First-principles data

According to DFT (r2SCAN), Hf_Sb (q = 0) in tetragonal HfTiSb in P4/nmm, #129 (24-atom supercell, elemental reference states) has a ΔEf of 3.80 eV.
According to hybrid DFT (HSE06), Vac_La (q = 0) in orthorhombic BaLa₂O₄ in Cmcm, #63 (28-atom supercell, elemental reference states) (remark: doubtful: it includes the strain energy of another functional's geometry) has a ΔEf of 12.72 eV.
According to SevenNet-l3i5 (machine-learned potential), Vac_N (q = 0) (site 2 of 6) in trigonal ScGa₂Al₃N₆ in P3m1, #156 (36-atom supercell, elemental reference states) has a ΔEf of 4.31 eV.
At the DFT (r2SCAN) level, Vac_La (q = 0) in tetragonal La₂IrNi₄Sb₃ in P4̄m2, #115 (30-atom supercell, elemental reference states) shows a ΔEf of 4.30 eV.
According to AM05, Moᵢ (q = 0) in monoclinic MoSn₃S₄Te₄ in Cm, #8 (24-atom supercell, elemental reference states) (remark: doubtful: it includes the strain energy of another functional's geometry) has a ΔEf of -0.18 eV.
At the DFT (r2SCAN) level, Vac_Ge (q = 0) (4-fold site) in monoclinic IrGe₂ in C2/m, #12 (Ge-rich limit, 36-atom supercell) (remark: doubtful) shows a ΔEf of 1.79 eV.
According to hybrid DFT (HSE06), Nᵢ (q = 0) in rhombohedral CaScS₂ in R3̄m, #166 (28-atom supercell, elemental reference states) (remark: doubtful: it includes the strain energy of another functional's geometry) has a ΔEf of 0.73 eV.
At the DFT (r2SCAN) level, a neutral S-on-Sn antisite in SnSTe in I41md (24-atom cell, from the pure elements) shows a ΔEf of 1.51 eV.
At the DFT (r2SCAN) level, Vac_Pt (q = 0) in tetragonal BaPtZn₃ in I4mm, #107 (25-atom supercell, elemental reference states) shows a ΔEf of 1.92 eV.
At the hybrid DFT (HSE06) level, Vac_Ta (q = 0) (site 4 of 4) in cubic Ta₁₅Ru in Pm3̄m, #221 (Ru-rich limit, 32-atom supercell) (remark: doubtful: it includes the strain energy of another functional's geometry) shows a ΔEf of 3.27 eV.
At the MS2 level, Vac_Ru (q = 0) in trigonal RuRh₂ in P3̄m1, #164 (Ru-rich limit, 27-atom supercell) (remark: doubtful: it includes the strain energy of another functional's geometry) shows a ΔEf of 2.49 eV.
At the rev-vdW-DF2 level, Bi_Ti (q = 0) (site 2 of 2) in hexagonal Ti₄InBiN₂ in P6̄m2, #187 (32-atom supercell, elemental reference states) (remark: doubtful: it includes the strain energy of another functional's geometry) shows a ΔEf of 5.22 eV.
At the PET-OMat-S (machine-learned potential) level, Pᵢ (q = 0) in rhombohedral In₇GaP₄As₄ in R3m, #160 (48-atom supercell, elemental reference states) shows a ΔEf of 2.10 eV.
At the SevenNet-0 (machine-learned potential) level, Vac_Ge (q = 0) (site 2 of 2) in trigonal SnSi₃C₂Ge₂ in P3m1, #156 (32-atom supercell, elemental reference states) shows a ΔEf of 0.43 eV.
At the PET-MAD-S 1.6 (machine-learned potential) level, Te_Bi (q = 0) in trigonal LiGeBiTe₃ in P3m1, #156 (24-atom supercell, elemental reference states) shows a ΔEf of 1.40 eV.
At the PET-OMat-S (machine-learned potential) level, Vac_La (q = 0) (8-fold site) in tetragonal La₃Sn₄Bi in I4/mcm, #140 (32-atom supercell, elemental reference states) shows a ΔEf of 2.45 eV.